## Th$_2$Al (No. 140), (110) slab, slab: large
r²SCAN results
adsorption energy of O by r2SCAN: -3.02 eV